Calculations on C substituting for In at the P core of a 90° Shockley partial in cubic InP (indium phosphide) (F-43m) (Burgers vector 1/6⟨112⟩, line along ⟨110⟩, glide plane (111), core structure: glide set, with the double-period reconstruction, one defect per 16.7 Å of line) with r2SCAN meta-GGA yield a distance from C to its nearest atom (in the bulk, charge +1) of 1.99 Å and a Löwdin charge of C (in the bulk, charge +1) of -0.42 e.
With rev-vdW-DF2, we obtain for the reaction Mo(CH2CHCH2)Cp(CO)2* → Mo(cyclo[CCHCHCHCH])(CH2CHCH2)(CO)2* + H* on Mo(321) precovered with 6.6 CO per nm² (in-plane cell area 1.67 nm²) (remark: this method missed its lab check on clean surfaces' barriers; the barrier may be far too high, as the path may not begin at the reactant's lowest pose; the barrier may be too low, as DFT didn't follow the whole path; any barrier to entering the layer is left out) an energy of the transition state relative to the gas-phase reactant of -2.15 eV.
With LAK on r2SCAN geometries, we obtain for a Ga atom (neighbours O at 1.85, 1.86, 1.86 and 1.86 Å; nearest metal In at 2.97 Å; 3.5 Å from the defect) at an O vacancy holding one H (charge 0; as H on metal; the missing O was bonded to 1 In, 1 Ga and 1 Zn; nearest metals In at 2.1 Å, Zn at 2.1 Å, Ga at 3.0 Å, Ga at 3.5 Å and Zn at 3.7 Å) in a-InGaZnO4 at a low density of 4.75 g/cm³ (remark: a learned potential made the glass; this form is never the stable one in HSE06) a net s spin on the atom (in its PAW sphere) of 0.003 electrons, a net p spin on the atom (in its PAW sphere) of -0.001 electrons and a net d spin on the atom (in its PAW sphere) of 0.002 electrons.
With r2SCAN on HSE06 geometries, we obtain for Au on Ga's site in β-Ga2O3 (C2/m) (charge -1, spin 1/2, on the Ga site with 6 O at a mean 2.00 Å, about C1 symmetry) a net spin on all the Au atoms of 0.55 electrons, a net spin on all the Ga atoms of 0.01 electrons and a net spin on all the O atoms of 0.44 electrons.
With RPBE ΔSCF on r2SCAN+rVV10 geometries, we obtain for an O atom (in C3CoNO4; bonded to C; O-C 1.17 Å) of reacted Co(CO)3(NO) (split into C2CoNO3 (on Ir) and CO (on Ir and O)) on Ir(111)-(2×2) with 0.25 ML of O in fcc sites (surface coverage 0.98 nm⁻²) (remark: not checked against measurements; other products may be lower) a core-level O 1s binding-energy shift (relative to O bonded to C in gaseous Co(CO)3(NO), after adding the adsorbate-free surface's work function) of -3.38 eV.
Calculations on the reaction H2S → SH* + H* (dissociative adsorption) on bare GaAs(110) (1.35 nm² cell) with HSE06-D3(BJ)//r2SCAN+rVV10 (remark: not checked against measurements) yield an adsorption energy before reaction (negative if bound) of -0.96 eV and a reaction energy (from the separated reactants to the product) of -1.05 eV.
With HSE06 ΔSCF on r2SCAN+rVV10 geometries, we obtain for an O atom (in C5H5FeO3; bonded to O and C; one of 2 alike) of the adsorbed product of the step O-Fe(C5H5)* + O3 → O-Fe(C5H5O3)* (earlier: FeCp2 binds at O-H and loses Cp as CpH) on (101) face of alpha-cristobalite SiO2 carrying 4.9 hydroxyls per square nanometre as single silanols (surface coverage 0.61 nm⁻²) (remark: its lab check passed, but had no case like this; the product may have lower forms; less sure, as electrons probably drifted into a level that the hole pulls down) a core-level O 1s binding energy (from the vacuum level of the adsorbate-free surface, calibrated to one measured line) of 539.22 eV and a core-level O 1s binding-energy shift (relative to the substrate's own line) of 1.27 eV.
Calculations on the fragmentation of surface-bound SiH2CH3 into CH3 and SiH2 adsorbates on ZrSi2(021) (Si as the terminating layer, unit cell edges c < a < b) with harmonic transition-state theory on optB88-vdW//rev-vdW-DF2 (remark: the same calculation in rev-vdW-DF2 missed its lab check on barriers; the barrier may be too low, as DFT didn't follow the whole path; a much lower path may exist) yield a log10 of the forward rate constant in s⁻¹ (200 °C) of -6.0, a log10 of the forward rate constant in s⁻¹ (300 °C) of -2.9, a log10 of the forward rate constant in s⁻¹ (400 °C) of -0.7 and a log10 of the backward rate constant in s⁻¹ (300 °C, per site at unit coverages) of -3.6.
With r2SCAN+rVV10, we obtain for a single Co adatom on Ta(110) with 0.25 ML Pd substituted into the top layer (remark: functionals disagree on its spin; the added element's arrangement is assumed) a distance to the nearest Ta atom (at its lowest site) of 2.41 Å, a height above the clean surface's outermost atom (at its lowest site) of 1.50 Å, a Bader charge (at its lowest site) of -0.38 e and a magnitude of its Hirshfeld spin moment (at its lowest site) of 1.80 μB.
Calculations on an unsupported 6-cation-layer (001) slab cleaved from ferroelectric o-Hf0.5Zr0.5O2 (Pca21) (polar axis c, Hf and Zr in alternate planes, 1×2 cell, with 2 × (OH⁻ added on the positive face and H⁺ added on the negative face), doped with 1 Ge for Hf per 53 Å² cell, dopants in the outermost cation layer at the polarization's negative face) with r2SCAN+rVV10 (remark: not checked against measurements; includes a lasting rearrangement of the host) yield a mean change on doping in the bond vectors of cation layer 1 (counted from the polarization's positive face) of 0.01 Å, a mean change on doping in the bond vectors of cation layer 2 (counted from the polarization's positive face) of 0.01 Å, a mean change on doping in the bond vectors of cation layer 3 (counted from the polarization's positive face) of 0.02 Å, a mean change on doping in the bond vectors of cation layer 4 (counted from the polarization's positive face) of 0.06 Å, a mean change on doping in the bond vectors of cation layer 5 (counted from the polarization's positive face) of 0.30 Å and a mean change on doping in the bond vectors of cation layer 6 (counted from the polarization's positive face) of 0.64 Å.
Calculations on a Cl atom (bonded to 3 Zr of the surface) of the adsorbed product of the step SiCl3* → SiCl2* + Cl* (earlier: Si2Cl6 dissociates at its bond to SiCl3; SiCl3 = trichlorosilyl) on bare monoclinic ZrO2(-111) (coverage 0.75 per nm²) with HSE06 ΔSCF on r2SCAN+rVV10 geometries (remark: not checked against measurements; the product may have lower forms) yield a core-level Cl 2p3/2 binding-energy shift (relative to Cl bonded to Si in gaseous Si2Cl6) of -2.16 eV.
With DD-RSH-CAM, we obtain for the As_{Zn} defect in cubic MgZn7Se8 (magnesium zinc selenide) (F-43m) (chemically ordered alloy, 4b site, 4 Se neighbors, mean bond length 2.47 Å) a lowest stable charge of -1 e.
With r2SCAN+rVV10, we obtain for a top Zr atom (originally bonded to 6 F; already out on the surface, 6.4 Å from its lattice site) carrying 2 OiPr (the surface has 2 F fewer) on fluorinated monoclinic ZrO2(-111), with 18.0 F per nm² (in a rebuilt form of the surface, 1.33 nm² cell) (remark: includes a rearrangement of the surface; the surface has many rebuilt forms, and lower ones may exist; the surface is metastable, as it has a lower form) a Bader charge of the Zr atom of 2.72 e, a total Bader charge of the ligands of -1.10 e, an outward displacement of the Zr atom of -1.28 Å, a length of the Zr atom's shortest bond to the surface of 2.13 Å and a number of the Zr atom's remaining bonds to the surface of 3.
With r2SCAN ΔSCF on HSE06 geometries, we obtain for an O atom (bonded to 2 Si at 1.60 to 1.61 Å with an angle of 130°; 5.0 Å from the defect's centre; 1.5 Å into the amorphous SiO2 from the interface) at an O vacancy (charge 0; 5.1 Å into the amorphous SiO2 from the interface) in a stack of SiO2-covered Si3N4 (remark: atoms' shifts narrowly missed their lab check; one small model of the interface) a core-level O 1s binding-energy shift (relative to the same atom without the defect) of -0.07 eV.
With r2SCAN+rVV10//rev-vdW-DF2, we obtain for CH3 on Al/Ni-terminated NiAl(110) in the presence of preadsorbed Al(CH3) (3.2 × 10¹⁴ cm⁻²) (in-plane cell area 0.94 nm²) (remark: the same calculation in rev-vdW-DF2 missed its lab check on clean surfaces) an adsorption energy (negative if bound) of -1.62 eV and a change in adsorption energy from the clean surface (positive if weaker) of 0.07 eV.
With TASK on r2SCAN geometries, we obtain for c-BN:Si (F-43m) with Si_B on 6.25% of B sites, 5.3×10²¹ cm⁻³ (periodic charge-neutral doping, pristine r2SCAN lattice constants, SOC not included) (remark: not checked against measurements) a Fermi level above the conduction band edge (undoped host with as many electrons in jellium) of 1.211 eV.
Calculations on the reaction Ti* + GeCl4(g) → [1 Ge in Ti's place]* + TiCl4(g) at a top Ti atom (originally bonded to 5 O) on clean TiO2(110) (rutile) (surface area of 1.15 nm² per cell) with HSE06-D3(BJ)//r2SCAN+rVV10 (remark: not checked against measurements; sensitive to the slab's thickness) yield a reaction energy of the conversion of 1.23 eV.
With r2SCAN ΔSCF on r2SCAN+rVV10 geometries, we obtain for a surface W atom (bonded to 10 W, and to C of the adsorbate; level with the adsorbate-free surface's top heavy atom) beside the adsorbed product of the step GaMe3 → GaMe2* + Me* on W(110) (clean surface) (surface coverage 0.88 nm⁻²) (remark: its lab check passed, but had no case like this; the product may have lower forms) a core-level W 4f7/2 binding energy (from the Fermi level, calibrated to one measured line) of 31.19 eV, a core-level W 4f7/2 binding-energy shift (relative to the substrate's own line) of -0.20 eV, an initial-state part of the W 4f7/2 shift (relative to the substrate's own line) of -0.09 eV and a final-state (screening) part of the W 4f7/2 shift (relative to the substrate's own line) of -0.11 eV.
With HSE06 hybrid DFT, we obtain for the Li_{Zn}–V_{Zn} center in wurtzite ZnO (charge -1, spin 1, about C1 symmetry, nucleus: Zn with 4 O at 1.94 to 2.00 Å, 5.33 Å from the atom with the most spin) a quadrupole coupling eQVzz/h of ⁶⁷Zn of 16.8 MHz, a field-gradient asymmetry η of 0.45, a net spin on the atom (in its Voronoi cell) of 0.004 electrons, a net s spin on the atom (in its PAW sphere) of -0.005 electrons, a net p spin on the atom (in its PAW sphere) of -0.007 electrons and a net d spin on the atom (in its PAW sphere) of 0.015 electrons.
With LC-ωPBE-D3(BJ)/SMD//B3LYP-D4, we obtain for the aqueous cleavage of the Si-H bond of SiH(SiH3)F-H (a cluster model of silicon) by HF (3 further explicit waters, etchant at 1 mol/L, associative path) (remark: this method missed its lab check; in ωB97M-V/SMD it lies below a neighboring minimum, so is no barrier from that side) a Gibbs energy of the first transition state relative to the separated reactants (Si-F forms and H transfer, 25 °C) of 27.4 kJ/mol.
With r2SCAN on r2SCAN+rVV10 geometries, we obtain for a free-standing (001) slab of monoclinic (P21/c) HfO2 with 6 cation layers (2 × 1 lateral supercell, no passivation, Nb_Hf ×1 and N_O ×1 per 53 Å² cell, dopants in the second cation plane) (remark: the same calculation in r2SCAN+rVV10 missed its lab check) a segregation energy from the film's middle (negative if favorable) of -0.104 eV per Nb.
With r2SCAN meta-GGA, we obtain for hydrogen interstitial defect in a-In-Hf-O, In/Hf = 5/1 (charge -1 (hydroxyl), O–In bond lengths 2.19, 2.21 and 2.22 Å, H to next O 1.54 Å) (remark: a learned potential made the glass; this method's wavenumbers just missed their lab check) a harmonic O-H stretch wavenumber of 2346 cm-1, a O-H bond length of 1.037 Å and a Bader charge of H of 0.62 e.
Calculations on a single Ti atom inserted into an amorphous SiCN:H network with 39 at.% H (charge 0 e, most stable site in each amorphous cell, cell-averaged) with DD-PBE0 on r2SCAN geometries (remark: not checked against measurements; the glass is a bond-switching model) yield a solution energy (against a free Ti atom) of -3.43 eV.
With RPBE-D3(0) on r2SCAN+rVV10 geometries, we obtain for single HCl on free-standing 1L 1H-MoS2 (one molecule) with one Mo and all six of its S neighbours missing (bound by physisorption) (remark: the molecule can also react with the sheet) a net spin moment of 6 μB.